Computed values

When the band of the rock of NH2 bonded to Si (3 modes per cell) at the reacting site before the step N-H* + SiPh(OMe)3 → N-SiPh(OMe)2* + MeOH on β-Si3N4(0001) surface terminated with 6.0 NH2 and 6.0 NH per nm² (1.5 nm² surface cell) is calculated with rev-vdW-DF2 (remark: such values missed their lab check in r2SCAN+rVV10), the intensity-weighted mean harmonic frequency is 862 1/cm.
We ran DFT-r2SCAN on H diffusion along the coincident-site Mo(110)/TaN(0001) heterointerface (Ta-terminated, WC-type TaN) (15:14 supercell match, relative rotation 0.4°, with the strain (1.4% and -0.7%) applied to TaN) (remark: this method missed its lab check; an idealized interface) and found that its interstitial H migration energy along [-111] is 0.74 eV and its interstitial H migration energy along [1-12] is 0.71 eV.
When a surface Hf atom (bonded to 6 O, and to Cl of the adsorbate; 1.3 Å below the adsorbate-free surface's top heavy atom; one of 3 alike) beside the adsorbed product of the step TiCl3* → TiCl2* + Cl* (earlier: TiCl4 dissociates at its bond to Cl) on bare monoclinic HfO2(-111) (coverage 0.76 per nm²) is calculated with HSE06 ΔSCF on r2SCAN+rVV10 geometries (remark: its lab check passed, but had no case like this; the product may have lower forms; less sure for a transition metal in a compound), the Hf 4f7/2 chemical shift referenced to the substrate's own Hf 4f7/2 line is 0.30 eV.
We ran DFT-PBEsol on the band of the Hf-N stretch of N bonded to two C and Hf (mixed with the rock of CH3 bonded to C; skeletal bend at N bonded to two C and Hf; one mode per cell) at the reacting site after the step Si-H* + Hf(NEt2)4 → Si-Hf(NEt2)3* + HNEt2 on 2×1-reconstructed (100) face of silicon with one hydrogen atom chemisorbed on every dimer atom (1.2 nm² surface cell) (remark: the product may have lower forms) and found that its harmonic frequency ω is 442 1/cm.
We ran r2SCAN+rVV10 on B substituting for Si at the coincidence interface of Pnma NiSi(010) with two sheets of graphene (solute substituted into the most open Si site, one per 1.13 nm², 4:21 surface cells matched, rotation angle 12.6°, graphene strains 2.4% and 1%) (remark: not checked against measurements; an idealized interface, with no sites tried inside the graphene) and found that its energy change on moving the solute from a substitutional site in bulk NiSi to the segregation site is -0.53 eV.
We ran harmonic transition-state theory on optB88-vdW//rev-vdW-DF2 on SiHCl3* dissociation into SiHCl2* and Cl* on Si-terminated TaSi2(10-12) with 17.7 preadsorbed Ta atoms per nm² (supercell area of 1.53 nm²) (remark: the same calculation in rev-vdW-DF2 missed its lab check on clean surfaces' barriers; the layer has a lower arrangement that the search missed; the saddle is mainly another motion than the bond's breaking; further bonds break past the saddle) and found that its log10 of the reaction probability per gas-surface collision at 300 °C is 0.0.
When Ag in an interstitial position in rhombohedral lanthanum aluminium oxide (space group R-3c) is calculated with DFT-r2SCAN (remark: the guest may have taken a host atom's site), the nearest-neighbor Ag-O distance (charge state -1) is 2.28 Å.
We ran LAK with a full core hole on r2SCAN geometries on an O atom (neighbours Ga at 1.84 Å (which has 4 O), Ga at 1.85 Å (5 O), In at 2.24 Å (5 O)) in amorphous indium gallium oxide with an atomic In:Ga ratio of 1:5 (undefected host, quenched structure no. 3, broadening width 1 eV, energies corrected to reproduce the experimental peak in ZnO) (remark: not checked against measurements; a learned potential made the glass) and found that its X-ray absorption cross-section σ at O K-edge peak 1 of 5 is 0.90 Mb, its σ_peak (O K-edge, 2nd of 5 peaks) is 1.04 Mb, its oxygen K-edge X-ray absorption cross section at peak 3 of 5 is 0.69 Mb, its O K-edge XAS peak cross-section (peak 4 of 5) is 0.56 Mb and its O K-edge XAS peak cross-section (peak 5 of 5) is 0.41 Mb.